DFT results

Cu6InAuS4 (space group R-3); r2SCAN meta-GGA (remark: doubtful); electronic density of states near the Fermi level (within about 0.4 eV): 0.169 states/eV per atom
Ti2VWSi8 (space group C222), -3% biaxial strain in the (001) plane; r2SCAN meta-GGA; electronic density of states near the Fermi level (within about 0.4 eV): 0.324 states/eV per atom; average in-plane normal stress (+ tensile, − compressive): -15.00 GPa
Si6C5Ge (space group P3m1); DFT-LDA; electronic density of states near the Fermi level (within about 0.4 eV): 0.143 states/eV per atom
CoNi7Ge4Si4 (space group Pm), +2% biaxial strain in the (010) plane; DFT-LDA; electronic density of states near the Fermi level (within about 0.4 eV): 0.321 states/eV per atom